Relaxed structures from a DFT study of interstitial Li at the perfect screw dislocation in GaAs (F-43m)

They can include metastable forms and reference structures, such as a clean host or a free molecule. Learned potentials proposed many of the starting structures, and made any amorphous part.

The defect in the dipole's cell (As288Ga288Li, charge +1), relaxed in r2SCAN:
577
Lattice="21.2493 -19.6576 2.0034 20.655 19.6576 -2.0062 0 0 16.0337" pbc="T T T"
Ga 30.106 10.235 -0.974
As 27.775 9.469 -0.756
Ga 13.838 6.886 -0.674
As 13.844 9.342 -0.744
As 25.463 6.186 -0.563
Ga 16.157 10.177 -0.594
Ga 23.123 10.263 -0.567
As 16.155 12.634 -0.557
Ga 25.43 13.559 -0.593
As 18.509 6.125 -0.503
Ga 20.819 6.967 -0.486
As 20.809 9.423 -0.527
As 23.114 12.719 -0.505
Ga 18.465 13.476 -0.47
Ga 18.538 3.673 -0.359
As 18.441 15.93 -0.322
Ga 20.742 16.786 -0.294
Ga 40.736 0.405 0.025
As 20.664 19.234 -0.03
Ga 5.791 0.482 0.112
Ga 29.972 0.658 0.214
As 25.652 -3.67 0.383
Ga 14.122 -2.955 0.381
Ga 27.932 -2.828 0.42
As 5.689 2.921 0.386
Ga 35.993 3.614 0.427
As 33.68 2.74 0.596
Ga 8.005 3.692 0.622
As 11.854 -3.883 0.692
As 8.01 6.159 0.736
As 30.402 -6.956 0.835
Ga 11.812 -6.298 0.771
Ga 31.289 6.96 0.904
As 10.336 9.397 0.987
As 31.292 9.415 0.98
As 9.46 -6.969 1.118
Ga 10.33 6.933 1.066
Ga 32.701 -6.156 1.201
As 28.939 6.269 1.22
Ga 12.665 10.17 1.21
As 32.691 -3.649 1.304
Li 30.516 -1.737 1.262
As 12.727 2.783 1.332
Ga 28.93 3.854 1.31
Ga 26.614 10.282 1.292
As 15.017 6.091 1.376
Ga 24.298 7.002 1.45
As 17.324 9.379 1.428
As 24.295 9.457 1.421
As 26.616 12.742 1.363
Ga 14.984 13.45 1.432
Ga 7.042 -2.768 1.527
Ga 15.029 3.632 1.522
As 21.989 6.159 1.526
Ga 17.331 6.923 1.477
Ga 19.636 10.219 1.477
As 19.625 12.674 1.528
Ga 21.935 13.516 1.524
As 4.74 -3.639 1.585
Ga 35.039 -2.911 1.59
As 26.654 2.913 1.578
As 10.712 -0.569 1.659
As 19.708 2.853 1.682
Ga 22.008 3.704 1.667
As 21.9 15.968 1.682
As 34.892 -0.473 1.909
Ga 12.945 0.367 1.918
Ga 26.598 0.449 1.903
As 17.502 -0.452 2.024
As 24.336 -0.392 1.982
Ga 2.287 0.439 2.004
Ga 19.792 0.407 1.971
Ga 37.226 0.382 2.007
As 6.958 -0.334 2.096
As 20.01 -16.804 2.291
Ga 22.314 -15.952 2.308
As 22.191 -3.691 2.29
Ga 17.568 -2.903 2.275
Ga 24.485 -2.828 2.338
As 22.286 -13.498 2.445
As 19.921 -6.988 2.443
Ga 22.23 -6.145 2.449
As 15.269 -3.752 2.403
As 37.172 2.819 2.386
Ga 4.536 3.729 2.408
Ga 17.629 -12.741 2.49
Ga 24.598 -12.663 2.519
As 17.62 -10.284 2.542
As 24.593 -10.203 2.549
Ga 19.934 -9.444 2.493
Ga 15.28 -6.205 2.539
As 15.312 -13.582 2.587
As 26.91 -6.905 2.612
As 29.261 -3.64 2.633
Ga 10.612 -2.915 2.611
Ga 26.907 -9.366 2.684
As 9.176 3.011 2.724
Ga 32.486 3.641 2.735
Ga 12.968 -9.475 2.757
As 12.97 -7.027 2.772
Ga 29.248 -6.127 2.786
As 32.477 6.103 2.832
Ga 30.02 0.614 2.937
Ga 30.111 10.25 3.038
Ga 9.077 0.606 3.068
As 11.523 6.106 3.138
As 33.92 -7.03 3.198
Ga 8.289 -6.1 3.187
As 30.133 3.012 3.244
Ga 11.525 3.637 3.232
Ga 13.84 6.915 3.337
Ga 27.775 7.018 3.28
As 13.831 9.379 3.268
As 27.782 9.471 3.271
As 8.315 -3.63 3.361
As 25.464 6.192 3.449
Ga 16.152 10.189 3.414
Ga 23.12 10.255 3.442
As 16.144 12.647 3.45
Ga 25.427 13.55 3.408
Ga 31.605 -2.968 3.464
As 18.502 6.114 3.505
Ga 20.812 6.96 3.52
As 20.806 9.415 3.479
As 23.113 12.71 3.5
Ga 18.457 13.485 3.539
As 36.221 -3.752 3.572
Ga 3.546 -2.833 3.649
As 16.216 2.81 3.586
Ga 25.479 3.74 3.569
Ga 38.526 -2.902 3.698
As 23.18 2.892 3.69
Ga 18.526 3.659 3.65
As 18.427 15.941 3.689
Ga 20.73 16.793 3.719
As 38.457 -0.451 3.949
As 27.901 -0.329 3.882
As 3.387 -0.394 3.991
As 20.957 -0.422 3.998
Ga 16.262 0.372 3.967
Ga 23.231 0.445 3.97
Ga 40.753 0.405 4.001
As 20.638 19.241 3.995
As 13.935 -0.483 4.069
Ga 5.655 0.438 4.076
Ga 33.902 0.372 4.062
As 23.482 -16.771 4.287
Ga 18.832 -15.995 4.327
As 18.734 -3.726 4.294
Ga 21.031 -2.87 4.265
As 31.667 -0.579 4.334
Ga 18.76 -6.18 4.441
As 25.69 -3.639 4.395
Ga 14.077 -2.927 4.389
As 5.71 2.906 4.396
As 18.802 -13.54 4.473
As 25.762 -13.475 4.53
Ga 21.116 -12.697 4.458
As 21.105 -10.24 4.499
Ga 23.42 -9.401 4.537
As 16.453 -7.022 4.528
As 23.41 -6.942 4.477
Ga 27.984 -2.759 4.464
Ga 35.988 3.635 4.454
Ga 14.148 -12.761 4.639
Ga 16.458 -9.476 4.563
Ga 25.723 -6.101 4.571
As 33.68 2.785 4.64
Ga 28.075 -12.66 4.702
As 14.146 -10.311 4.71
As 28.075 -10.206 4.71
As 11.744 -3.663 4.678
Ga 7.998 3.83 4.682
Ga 11.759 -6.147 4.772
As 7.988 6.252 4.76
Ga 30.401 -9.435 4.94
As 30.41 -6.976 4.86
Ga 31.282 6.94 4.904
As 10.339 9.408 4.998
As 31.288 9.4 4.982
As 9.451 -6.945 5.135
Ga 10.334 6.948 5.073
Ga 32.766 -6.329 5.208
As 28.963 6.16 5.234
As 32.835 -3.913 5.343
Ga 12.667 10.17 5.259
Ga 26.601 10.293 5.3
As 12.72 2.733 5.37
Ga 28.951 3.695 5.355
As 15.011 6.073 5.38
As 17.322 9.376 5.431
As 24.29 9.452 5.431
As 26.599 12.743 5.376
Ga 7.062 -2.811 5.501
Ga 15.027 3.608 5.537
As 21.982 6.16 5.534
Ga 17.326 6.916 5.485
Ga 24.292 6.997 5.461
Ga 19.637 10.218 5.483
As 19.629 12.675 5.531
Ga 14.985 13.442 5.456
Ga 21.942 13.521 5.528
As 4.747 -3.656 5.584
Ga 35.101 -2.948 5.603
As 26.636 2.927 5.588
Ga 9.041 0.553 5.673
As 19.706 2.853 5.687
Ga 22.006 3.708 5.671
As 21.913 15.976 5.681
As 35.142 -0.501 5.939
Ga 19.775 0.404 5.947
Ga 26.729 0.492 5.87
As 17.496 -0.46 5.971
As 6.833 -0.391 6.026
As 24.432 -0.379 5.987
Ga 2.28 0.439 6.05
Ga 37.387 0.381 6.02
Ga 12.85 0.327 6.133
As 20.01 -16.807 6.295
Ga 22.313 -15.959 6.31
As 22.206 -3.682 6.304
Ga 17.558 -2.908 6.269
Ga 24.506 -2.821 6.344
As 15.26 -3.761 6.384
As 37.198 2.814 6.387
Ga 4.532 3.728 6.39
As 22.288 -13.504 6.451
Ga 17.632 -12.732 6.502
Ga 24.599 -12.665 6.528
Ga 19.937 -9.437 6.504
As 19.927 -6.981 6.456
Ga 15.276 -6.215 6.533
Ga 22.237 -6.138 6.459
As 15.317 -13.567 6.609
As 17.624 -10.276 6.556
As 24.588 -10.21 6.556
As 26.898 -6.931 6.611
As 29.222 -3.655 6.593
Ga 12.961 -9.482 6.731
Ga 26.906 -9.391 6.685
As 12.959 -7.028 6.719
As 9.171 2.866 6.656
Ga 29.215 -6.116 6.787
Ga 10.61 -3.016 6.825
Ga 32.435 3.647 6.783
As 32.461 6.109 6.848
As 31.655 -0.593 6.928
Ga 30.106 10.234 7.042
As 10.697 -0.592 7.083
As 11.508 6.098 7.142
Ga 8.268 -6.107 7.208
Ga 31.553 -3.015 7.19
Ga 11.479 3.636 7.208
Ga 27.77 7.02 7.248
As 33.918 -7.035 7.278
As 30.125 2.875 7.336
Ga 13.839 6.883 7.344
As 13.845 9.336 7.276
As 27.776 9.465 7.259
As 8.272 -3.651 7.402
Ga 16.157 10.175 7.423
Ga 25.43 13.56 7.425
As 18.509 6.126 7.514
As 25.463 6.185 7.454
Ga 20.818 6.968 7.531
As 20.809 9.423 7.489
Ga 23.122 10.264 7.45
As 16.156 12.632 7.46
As 23.113 12.72 7.512
Ga 18.465 13.476 7.547
As 36.225 -3.762 7.616
Ga 3.563 -2.825 7.649
As 16.24 2.817 7.602
Ga 25.474 3.733 7.602
Ga 38.523 -2.905 7.725
As 23.171 2.891 7.694
Ga 18.537 3.673 7.658
As 18.446 15.93 7.695
Ga 20.745 16.786 7.723
Ga 33.81 0.333 7.866
Ga 23.22 0.442 7.941
As 38.454 -0.459 8.02
As 3.487 -0.382 8.004
As 20.929 -0.418 7.99
As 27.781 -0.388 7.964
Ga 16.426 0.381 7.971
Ga 40.737 0.404 8.042
As 20.665 19.234 7.987
As 14.186 -0.505 8.057
Ga 5.791 0.482 8.129
As 23.475 -16.768 8.3
Ga 18.843 -15.986 8.336
As 18.72 -3.72 8.298
Ga 21.019 -2.866 8.266
Ga 29.987 0.563 8.306
Ga 18.75 -6.175 8.448
As 25.694 -3.658 8.404
Ga 14.121 -2.955 8.398
As 5.689 2.921 8.403
Ga 35.985 3.613 8.445
As 18.81 -13.536 8.48
As 25.764 -13.474 8.541
Ga 21.121 -12.696 8.463
As 21.108 -10.242 8.506
Ga 23.42 -9.404 8.546
As 16.44 -7.014 8.537
As 23.409 -6.948 8.486
Ga 28.003 -2.809 8.487
Ga 16.448 -9.471 8.573
Ga 25.721 -6.113 8.574
As 33.676 2.737 8.617
Ga 8.005 3.692 8.639
Ga 14.133 -12.745 8.652
Ga 28.071 -12.636 8.746
As 14.126 -10.283 8.719
As 28.076 -10.185 8.734
As 11.853 -3.883 8.709
Ga 11.811 -6.298 8.788
As 8.009 6.159 8.753
As 30.403 -6.951 8.857
Ga 31.286 6.959 8.919
Ga 30.408 -9.418 8.951
As 10.335 9.398 9.003
As 31.292 9.415 8.997
As 9.46 -6.97 9.134
Ga 10.329 6.935 9.082
Ga 32.711 -6.159 9.22
As 28.94 6.257 9.232
Ga 12.667 10.166 9.23
As 32.706 -3.672 9.315
As 12.727 2.783 9.349
Ga 28.945 3.838 9.308
Ga 26.615 10.281 9.308
As 15.017 6.09 9.395
As 17.324 9.379 9.446
As 24.295 9.457 9.438
As 26.616 12.742 9.38
Ga 14.984 13.446 9.45
Ga 7.041 -2.768 9.544
Ga 15.029 3.632 9.54
As 21.989 6.159 9.542
Ga 17.331 6.922 9.495
Ga 24.299 7.003 9.466
Ga 19.636 10.219 9.495
As 19.625 12.674 9.546
Ga 21.935 13.516 9.541
As 4.74 -3.639 9.602
Ga 35.038 -2.924 9.606
As 26.659 2.911 9.594
As 10.712 -0.569 9.676
As 19.708 2.853 9.698
Ga 22.008 3.704 9.682
As 21.9 15.968 9.7
As 34.897 -0.481 9.924
Ga 12.945 0.367 9.935
Ga 26.595 0.446 9.909
As 17.501 -0.452 10.041
As 24.333 -0.394 9.997
Ga 2.287 0.439 10.021
Ga 19.792 0.407 9.986
Ga 37.225 0.379 10.023
As 6.958 -0.333 10.113
As 20.01 -16.804 10.308
Ga 22.314 -15.952 10.324
As 22.191 -3.692 10.304
Ga 17.567 -2.903 10.291
Ga 24.488 -2.834 10.337
As 15.268 -3.752 10.419
As 37.173 2.817 10.401
Ga 4.536 3.729 10.424
As 22.285 -13.498 10.461
Ga 17.628 -12.742 10.507
Ga 24.597 -12.664 10.536
Ga 19.933 -9.444 10.509
As 19.92 -6.988 10.459
Ga 22.228 -6.145 10.463
As 15.311 -13.582 10.605
As 17.62 -10.285 10.559
As 24.592 -10.205 10.565
As 26.908 -6.908 10.624
Ga 15.28 -6.205 10.555
As 29.263 -3.632 10.623
Ga 10.612 -2.915 10.628
Ga 26.905 -9.365 10.698
As 9.176 3.011 10.741
Ga 12.967 -9.475 10.774
As 12.97 -7.027 10.789
Ga 29.236 -6.104 10.8
Ga 32.477 3.644 10.752
As 32.477 6.106 10.848
Ga 30.018 0.611 10.914
Ga 9.077 0.606 11.085
Ga 30.111 10.251 11.053
As 33.923 -7.039 11.217
Ga 8.289 -6.1 11.203
Ga 11.525 3.638 11.249
As 11.523 6.106 11.155
As 30.128 3.012 11.262
Ga 27.777 7.016 11.29
As 13.831 9.379 11.288
As 27.783 9.469 11.285
As 8.315 -3.63 11.378
Ga 31.557 -2.914 11.357
Ga 13.84 6.916 11.356
Ga 16.152 10.189 11.432
Ga 25.427 13.549 11.424
As 18.502 6.114 11.522
As 25.464 6.193 11.464
Ga 20.813 6.96 11.537
As 20.807 9.415 11.496
Ga 23.12 10.255 11.459
As 16.145 12.646 11.469
As 23.113 12.71 11.517
As 36.23 -3.755 11.587
As 16.217 2.81 11.603
Ga 25.481 3.741 11.578
Ga 18.457 13.485 11.557
Ga 38.531 -2.903 11.715
Ga 3.546 -2.833 11.666
As 23.181 2.893 11.705
Ga 18.526 3.658 11.667
As 18.426 15.94 11.708
Ga 20.729 16.793 11.737
As 27.904 -0.331 11.887
As 38.459 -0.452 11.965
As 3.388 -0.394 12.008
As 20.956 -0.421 12.015
Ga 16.262 0.372 11.984
Ga 23.23 0.446 11.981
Ga 40.753 0.405 12.019
As 20.638 19.241 12.012
As 13.936 -0.483 12.086
Ga 5.655 0.438 12.093
Ga 33.903 0.373 12.069
As 23.483 -16.77 12.304
Ga 18.831 -15.996 12.343
As 18.733 -3.726 12.309
Ga 21.028 -2.87 12.276
As 31.665 -0.572 12.298
As 25.683 -3.641 12.404
Ga 14.078 -2.927 12.405
Ga 27.977 -2.762 12.443
As 5.711 2.907 12.413
As 18.803 -13.541 12.489
As 25.762 -13.474 12.546
Ga 21.116 -12.697 12.474
As 21.105 -10.24 12.515
As 16.453 -7.021 12.545
As 23.408 -6.943 12.492
Ga 18.76 -6.18 12.457
Ga 35.992 3.638 12.468
Ga 16.458 -9.475 12.58
Ga 23.419 -9.402 12.552
Ga 25.72 -6.102 12.58
As 33.685 2.788 12.649
Ga 14.148 -12.76 12.655
Ga 28.076 -12.658 12.718
As 14.146 -10.309 12.727
As 28.076 -10.204 12.724
As 11.744 -3.663 12.695
Ga 7.999 3.83 12.699
Ga 11.76 -6.147 12.789
As 7.988 6.253 12.776
As 30.41 -6.972 12.868
Ga 31.283 6.944 12.916
Ga 30.401 -9.43 12.955
As 10.339 9.409 13.012
As 31.289 9.403 12.999
Ga 10.334 6.949 13.089
As 9.451 -6.945 13.152
Ga 32.763 -6.315 13.216
As 32.832 -3.893 13.257
Ga 28.944 3.708 13.348
As 28.961 6.17 13.252
Ga 12.664 10.181 13.274
Ga 26.602 10.292 13.315
As 12.72 2.733 13.387
As 15.012 6.073 13.398
As 17.323 9.376 13.448
As 24.291 9.452 13.448
As 26.6 12.742 13.392
Ga 7.062 -2.811 13.518
Ga 17.326 6.916 13.502
Ga 24.293 6.997 13.476
Ga 19.637 10.218 13.5
As 19.63 12.675 13.548
Ga 14.984 13.445 13.473
Ga 21.942 13.52 13.545
As 4.747 -3.656 13.602
Ga 35.096 -2.949 13.609
As 26.636 2.929 13.603
Ga 15.027 3.608 13.555
As 21.983 6.16 13.551
Ga 9.041 0.553 13.69
As 19.707 2.853 13.703
Ga 22.007 3.708 13.686
As 21.913 15.976 13.699
As 35.141 -0.501 13.949
Ga 26.727 0.492 13.858
As 17.496 -0.46 13.988
As 6.833 -0.391 14.043
As 24.431 -0.376 14.002
Ga 19.775 0.404 13.963
Ga 37.387 0.382 14.035
Ga 12.851 0.327 14.15
Ga 2.28 0.439 14.067
As 20.011 -16.806 14.311
Ga 22.314 -15.959 14.327
As 22.197 -3.683 14.318
Ga 17.559 -2.908 14.286
Ga 24.491 -2.818 14.341
As 15.261 -3.761 14.401
As 37.201 2.815 14.401
Ga 4.533 3.728 14.407
As 22.288 -13.504 14.468
Ga 17.634 -12.731 14.518
Ga 24.599 -12.665 14.544
Ga 19.938 -9.437 14.521
As 19.926 -6.981 14.473
Ga 15.277 -6.214 14.55
Ga 22.237 -6.139 14.474
As 15.319 -13.564 14.625
As 17.624 -10.276 14.572
As 24.589 -10.21 14.573
As 26.897 -6.932 14.623
As 29.222 -3.659 14.597
Ga 12.962 -9.48 14.747
Ga 26.907 -9.393 14.7
As 12.96 -7.027 14.736
As 9.171 2.867 14.673
Ga 29.216 -6.125 14.798
Ga 10.61 -3.016 14.842
Ga 32.464 3.658 14.785
As 31.655 -0.575 14.906
As 32.463 6.117 14.862
Ga 31.586 -3.041 15.107
As 10.697 -0.591 15.1
Ga 8.268 -6.107 15.225
Ga 11.48 3.636 15.224
As 11.508 6.099 15.158
As 33.913 -7.019 15.29
Ga 27.768 7.024 15.266
As 8.272 -3.651 15.419
As 30.13 2.942 15.354
As 36.214 -3.758 15.63
As 16.24 2.817 15.619
Ga 25.474 3.734 15.616
Ga 38.517 -2.905 15.742
Ga 3.563 -2.825 15.667
As 23.172 2.892 15.711
Ga 33.821 0.34 15.876
As 38.452 -0.458 16.037
As 3.487 -0.382 16.021
As 20.93 -0.417 16.008
As 27.78 -0.379 15.979
Ga 16.426 0.381 15.988
Ga 23.22 0.444 15.958
As 14.187 -0.505 16.074
As 23.475 -16.768 16.317
As 18.72 -3.72 16.316
Ga 21.019 -2.865 16.284
Ga 18.845 -15.986 16.352
As 18.811 -13.535 16.496
Ga 21.121 -12.696 16.48
As 21.108 -10.242 16.523
As 23.406 -6.951 16.504
Ga 18.751 -6.175 16.465
As 25.765 -13.474 16.558
Ga 16.449 -9.469 16.59
Ga 23.42 -9.406 16.563
As 16.44 -7.013 16.554
Ga 25.722 -6.129 16.591
Ga 14.137 -12.741 16.667
As 14.127 -10.28 16.736
Ga 28.072 -12.637 16.763
As 28.075 -10.185 16.751
Ga 30.409 -9.426 16.968
